{"formula": "amorphous multicomponent oxide with In, Ga and Zn cations in a mole ratio of 1:1:2", "case": "O atom (bonded to 2 In and 1 Ga; 3.13 Å from the defect) at an O vacancy holding two H (charge +2; as one H on metal and a hydroxyl; the missing O was bonded to 1 In and 3 Zn; nearest metals Zn at 2.0 Å, Zn at 2.0 Å, In at 2.1 Å, Zn at 2.4 Å and Zn at 3.6 Å)", "xc": "DFT (r2SCAN)", "remark": "such values missed their lab check; a learned potential made the glass", "C_Q(¹⁷O) [MHz]": 6.14, "asymmetry parameter η of the electric field gradient tensor": 0.36}
{"formula": "aqueous-phase indium–phosphorus bond oxidation of In(OH)2(H2O)-PH2 (a model cluster for InP) with H2O2 as the oxidizing agent and H3O⁺ present", "case": "microsolvated by 3 additional waters, 1 M etchant with its components preassociated, oxidation via a stepwise route", "xc": "ωB97M-V/SMD//B3LYP-D4", "remark": "this method missed its lab check; includes the metal's uptake of water; the metal may hold too few waters", "E_elec(PC) rel. to isolated reactants [kJ mol⁻¹]": -438.3}